Computed values

Task: estimate the HSE06 on r²SCAN geometries result for a Ga atom (bonded to 4 O and 1 H; to 4 O without the defect; 1.75 Å from the defect) at an O vacancy holding one H (charge +1; as H on metal; the missing O was bonded to 1 In and 2 Ga; nearest metals Ga at 1.8 Å, Ga at 2.0 Å, In at 2.5 Å, In at 3.2 Å and Zn at 3.2 Å) in a-InGaZnO$_4$ (cooling rate 270 K/ps) (remark: such values missed their lab check; a learned potential made the glass; includes a lasting rearrangement of the glass).
Answer: ⁷¹Ga quadrupole coupling constant (C_Q) -33.5 MHz